First-principles data

At the r2SCAN molecular dynamics level, one impact of a neutral 50 eV Ar atom on uncovered ($\bar{1}$11) face of HfO$_{2}$ in the monoclinic phase (angle of incidence 75° (normal = 0°), 1.67 Å from Hf 0.9 Å below the top and 1.94 Å from O 0.4 Å below the top, 0 K) (remark: the error in the total energy is over a tenth of the energy lost; one trajectory, not a mean) shows a kinetic energy of the retained atoms at the end of the 197 fs run of 1.42 eV, a change in potential energy ΔU at the end of the trajectory, t = 197 fs of 1.37 eV and a final energy loss to the surrounding solid through damping after 197 fs of 0.32 eV.
At the r2SCAN molecular dynamics level, one impact of a neutral 50 eV Ar atom on surface obtained by adding 13.5 F atoms per nm² to pristine Si(100) with tilted dimers in p(2×2) order (impact along the surface normal, aimed at 0.1 Å from the centre of the broadest gap between the top-lying atoms, b = 1.44 Å relative to F 0.5 Å below the top and b = 0.89 Å relative to Si 3.5 Å below the top, slab at 0 K) (remark: the slab is thin for this impact; one trajectory, not a mean) shows a kinetic energy of the retained atoms at the end of the 548 fs run of 2.89 eV, a change in potential energy ΔU at the end of the trajectory, t = 548 fs of 14.64 eV and a final energy loss to the surrounding solid through damping after 548 fs of 31.53 eV.
At the r2SCAN molecular dynamics level, one impact of a neutral 5 eV H atom on clean TiN(100) surface (incident along the normal, aimed at a point 0.1 Å from the highest Ti atom, on a line that passes 0.10 Å from Ti 0.2 Å below the top and 0.10 Å from N 2.2 Å below the top, slab at 0 K) (remark: the error in the total energy is over a tenth of the energy lost; one trajectory, not a mean; leaves out the loss to the electrons, which may be larger) shows a kinetic energy of the retained atoms at the end of the 75 fs run of 0.14 eV, a change in potential energy ΔU at the end of the trajectory, t = 75 fs of 0.13 eV and a final energy loss to the surrounding solid through damping after 75 fs of 0.00 eV.